Computed values

r²SCAN run on LaFe12B6 in R-3m finished: ρλ along the worst axis = 19.1 ×10⁻¹⁶ Ω m², degree of spin polarization of the current = 58 %
r²SCAN run on hexagonal dinickel phosphide finished: ρλ along the worst axis = 13.4 ×10⁻¹⁶ Ω m²
r²SCAN run on orthorhombic magnesium rhodium germanide (Mg2Rh5Ge) in Pbam finished: ρλ along the worst axis = 18.1 ×10⁻¹⁶ Ω m²
r²SCAN run on Sc3PtAu2 in P4/mmm finished: ρλ along the worst axis = 14.1 ×10⁻¹⁶ Ω m²